Simulation summary

compound  symmetry  case  functional  remark  surface energy [J/m²]  expt.
(11$\bar{2}$0)-oriented ordered PdSe$_{0.5}$Te$_{0.5}$ surface  No. 187  8.1 Å thick  DFT (LDA)  doubtful: it includes the strain energy of another functional's geometry  0.69  -
(110)-oriented FeCoNi surface  No. 107  6.9 Å thick  MEAM (force field)  -  2.10  -
(010)-oriented PtNiGe$_2$ surface  No. 31  11.2 Å thick  DFT (r2SCAN)  -  1.69  -
(110)-oriented MnFe$_2$Co surface  No. 99  3.9 Å thick  PET-OMat-S (machine-learned potential)  -  2.45  -
(110)-oriented chalcopyrite AgGaS$_2$ surface  -  18.0 Å thick  SevenNet-l3i5 (machine-learned potential)  -  0.35  -
(010)-oriented PdAuSn$_8$ surface  No. 21  11.6 Å thick  DFT (PBEsol)  -  0.45  -
Hf4Al2CN  P-3m1  (11-20) surface, 8.0 Å film  PET-OMat-S (machine-learned potential)  -  1.98  -
(001)-oriented Na$_4$IrO$_4$ surface  No. 87  7.0 Å thick  MACE-MPA-0+D3(BJ) (machine-learned potential)  -  0.78  -
CdZn2Te3  P3m1  (11-20) surface, 6.7 Å film  DFT (PBEsol)  doubtful: it includes the strain energy of another functional's geometry  0.38  -
Cs3K2Cl5  P4/mmm  (110) surface, 5.7 Å film  DFT (PBE)  -  0.14  -
(110)-oriented VTaC$_2$ surface  No. 123  10.8 Å thick  DFT (PBE)  -  1.42  -
(100)-oriented beta-tin-type InSb surface  No. 119  17.4 Å thick  MACE-MPA-0 (machine-learned potential)  -  0.27  -
HfTiO4  C2/m  (100) surface, 15.4 Å film  DFT (PBE)  -  0.92  -
CoCuAl  I4mm  (100) surface, 7.2 Å film  DFT (PBEsol)  doubtful: it includes the strain energy of another functional's geometry  2.41  -
(0001)-oriented NbC surface  No. 194  4.4 Å thick  MACE-MPA-0 (machine-learned potential)  -  2.02  NbC (Fm-3m): mean surface energy 2.35 J/m²
(100)-oriented AuSn$_2$ surface  No. 61  6.9 Å thick  DFT (PBEsol)  -  0.70  -
ScAlN2  P3m1  (11-20) surface, 5.0 Å film  PET-OMat-S (machine-learned potential)  -  1.54  -
(100)-oriented Cu$_2$NI surface  No. 5  7.0 Å thick  DFT (PBEsol)  -  0.41  -
AgCuAu2Sn2  Immm  (100) surface, 4.1 Å film  PW91  doubtful: it includes the strain energy of another functional's geometry  0.78  -
(11$\bar{2}$0)-oriented GeSiCSn surface  No. 156  5.6 Å thick  PET-OMat-S (machine-learned potential)  -  0.88  -
(10$\bar{1}$0)-oriented Na$_2$LiGa$_3$S$_3$Se$_3$ surface  No. 157  5.6 Å thick  DFT (PBE)  doubtful: the cells may differ in a second way, such as a distortion that only some of them made, so their differences needn't come from the stated change  0.11  -
(110)-oriented cubic ZnS surface  -  17.0 Å thick  DFT (PBEsol)  -  0.53  -
(11$\bar{2}$0)-oriented ordered In$_{0.5}$Al$_{0.5}$P surface  No. 160  9.9 Å thick  r2SCAN+rVV10  doubtful: it includes the strain energy of another functional's geometry  0.92  -
(100)-oriented ordered Ga$_{0.8}$Al$_{0.2}$P surface  No. 44  7.8 Å thick  DFT (PBE)  -  0.78  -
(100)-oriented MgPb surface  No. 51  8.0 Å thick  PBE+D3(BJ)  doubtful: it includes the strain energy of another functional's geometry  0.61  -
(010)-oriented Al$_2$GaAs$_3$ surface  No. 44  12.2 Å thick  RPBE  doubtful: it includes the strain energy of another functional's geometry  0.67  -
(11$\bar{2}$0)-oriented ZnSiCS surface  No. 160  9.9 Å thick  PET-OMat-S (machine-learned potential)  -  0.65  -
(110)-oriented ordered Ta$_{0.5}$Nb$_{0.5}$Ru surface  No. 123  10.7 Å thick  PET-MAD-S 1.6 (machine-learned potential)  -  2.60  -
RbLaO2  R-3m  (11-20) surface, 7.5 Å film  PBE+D3(BJ)  doubtful: it includes the strain energy of another functional's geometry  0.89  -
(11$\bar{2}$0)-oriented PtSeTe surface  No. 156  11.8 Å thick  DFT (PBE)  doubtful: it includes the strain energy of another functional's geometry  0.81  -
(010)-oriented MgZn$_2$O$_3$ surface  No. 44  9.8 Å thick  DFT (PBE)  -  0.91  -
(11$\bar{2}$0)-oriented ScP surface  No. 194  7.4 Å thick  PET-MAD-S 1.6 (machine-learned potential)  -  1.47  -